Simulation summary

Formula & Symmetry & System & Method & Net spin on the atom (in its Voronoi cell) [electrons] & Net s spin on the atom (in its PAW sphere) [electrons] & Net p spin on the atom (in its PAW sphere) [electrons] & Net d spin on the atom (in its PAW sphere) [electrons] & Net f spin on the atom (in its PAW sphere) [electrons] \\
\hline
wurtzite GaN & P63mc & Cd on Ga's site next to Sn on Ga's site, charge +1, spin 1/2, about Cs symmetry, nucleus: Cd with 4 N at 2.13 to 2.25 Å, part of the defect, 2.25 Å from the atom with the most spin & HSE06 hybrid DFT & 0.045 & -0.016 & 0.029 & 0.040 & 0.003 \\